First-principles data

TlRbI2 (No. 123)
functional: r²SCAN + SOC
VB spin splitting: 0.00 meV
k-linear spin-splitting coefficient of the valence band: 0.00 eV Å
conduction-electron spin splitting: 0.00 meV
spin-splitting parameter α of the conduction band: 0.00 eV Å

ThGa2Br6 (No. 58)
functional: r²SCAN + SOC
VB spin splitting: 0.00 meV
k-linear spin-splitting coefficient of the valence band: 0.00 eV Å
conduction-electron spin splitting: 0.00 meV
spin-splitting parameter α of the conduction band: 0.00 eV Å